[DFT-r2SCAN] Cl1 Na1 O2 (100) surface (space group C2/c, no. 15), t_film = 5.8 Å: computed smallest direct gap = 3.579 eV